When ordered Li9Si3.5Ge0.5 [P3m1] is calculated with DFT (PBE), the density is 1.661 g/cc, the average nearest-neighbour interatomic distance is 2.537 Å, the a is 4.414 Å, the c-axis length is 23.36 Å, the mean interatomic distance between germanium and its 11 nearest neighbouring atoms is 2.753 Å and the mean interatomic distance between silicon and its 11 nearest neighbouring atoms is 2.757 Å.